Simulation summary

With r2SCAN+U, we obtain for Y2NiCoO6 (P2_1/c, #14) a magnetization M of 0.30 μ_B/atom.